Simulation summary

Task: estimate the LDA (VWN) result for TiH2 (P42/mnm, No. 136) (remark: doubtful: it includes the strain energy of another functional's geometry).
Answer: energy difference ΔE with respect to the fluorite structure 259.9 meV atom⁻¹